Within LAK, L21 NbCo2Al is found to have a magnetic moment of 0.50 μB/atom. As measured, it has a saturation moment per atom of 0.338 μB (at 4.2 or 5 K).
Within PBEsol, Cr2WMoN4(11-20) (space group P-6m2, No. 187) (4.2 Å film) is found to have a density of states within about 0.2 eV of the Fermi level of 0.741 states/eV per atom.
Within r²SCAN, Sc4IrCu2In (space group C2/m) is found to have a density of states within about 0.4 eV of the Fermi level of 0.587 states/eV per atom.
Within HSE06, TaNbVN3 (space group P3m1) is found to have a density of states within about 0.4 eV of the Fermi level of 0.049 states/eV per atom.
Within PET-OMat-S (machine-learned potential), a neutral Sb antisite on the S site (3-fold site) in a sheet of antimony(III) sulfide (30-atom cell, Sb-rich) is found to have a formation energy of 0.99 eV.
Pt3Te2 (space group R32, No. 155) was studied in PET-MAD-S 1.6 (machine-learned potential), where its bulk modulus equals 116 GPa.
Within PET-OMat-S (machine-learned potential), a neutral As vacancy (site 3 of 8) in ordered Ga0.375Al0.625As (space group Pm, No. 6) (32-atom cell, from the pure elements) is found to have a formation energy of 3.52 eV.
Within PBEsol, Ga4P2SbAs (space group Pm, No. 6) is found to have a volume of 22.6 Å³/atom.
Be3CdZn2Te6 (space group P3m1) was studied in r²SCAN, where its lattice constant a equals 8.379 Å and its lattice constant c equals 21.00 Å.
Ti4NiZn(110) (space group P4/mmm, No. 123) (8.4 Å film) was studied in r2SCAN+rVV10, where its magnetic moment equals 0.36 μB/atom.
A neutral Si vacancy (10-fold site) in ZrTiGeSi3 (space group C2221) (36-atom cell) was studied in PBEsol, where its density of states within about 0.4 eV of the Fermi level equals 0.440 states/eV per atom.
Within r2SCAN+SOC, a neutral H interstitial defect in Ca2Cu2AsSb (space group P-6m2, No. 187) (24-atom cell, from the pure elements) (remark: doubtful: it includes the strain energy of another functional's geometry) is found to have a formation energy of 0.33 eV.
Within r²SCAN, Ge at the Al position in TiCuAl4 (space group I4/mmm, No. 139) (6.25% Ge) is found to have a density of states within about 0.4 eV of the Fermi level of 0.671 states/eV per atom.
Within r²SCAN, a neutral Cl vacancy in TlHgInCl6 (space group P312, No. 149) (27-atom cell) is found to have a net spin moment of the cell of 1 μB and a largest spin moment on one atom of 0.385 μB.
V3Mn2Co (space group P4/mmm, No. 123) was studied in SevenNet-0 (machine-learned potential), where its formation energy equals -0.23 eV/atom.
Within r2SCAN0, Cu substituting for Fe in Li2FeSiO4 (space group Pmn21) (1 in 4) is found to have a computed gap between filled and empty levels of 1.625 eV, a net spin moment of the cell of 13 μB and a largest spin moment on one atom of 4.137 μB.